Simulation summary

Crystal & Space group & Theory & Volume [Å³/atom] \\
\hline
intermetallic MgScAu$_2$ & Fm-3m & DFT-r2SCAN & 18 \\